DFT results

Compound  Symmetry  System  expt.  Functional  Formation enthalpy [eV/atom]
CsLiPbO3  P21/m  -  -  r2SCAN+rVV10  -1.52
F8 Ir1 Pd1  Imm2, No. 44  -  -  DFT (PBE)  -1.32
I3 Rh1  C2/m, No. 12  -  formation enthalpy = -0.434 eV/atom (298 K)  r2SCAN+rVV10  -0.36
HfNbIr4B4  P1  -  -  DFT (r2SCAN)  -0.64
NiTiF6  R-3  -  -  r2SCAN+rVV10  -3.18
Mn1 O6 Pb2 Te1  Fm-3m, No. 225  -  -  r2SCAN+U  -1.48
Cu2 Li1 P2 Zr1  P-3m1, No. 164  treated as non-magnetic  -  DFT (r2SCAN)  -0.73
Co2 Li3 O6 Ru1  C2/m, No. 12  -  -  DFT (r2SCAN)  -1.61